Calculated properties

compound, space group, case, method, result
AlYO₃, R32, "N_O defect (next to 2 Al and 2 Y), doped with 8.33% nitrogen", PBEsol, M_tot per cell 1 Bohr magnetons; max. atomic spin moment ms 0.532 Bohr magnetons
BiSbTe₃, R3m, "free-standing 2D crystal, 3 layers thick", PBEsol+D3(BJ), calculated minimum direct energy gap 0.356 eV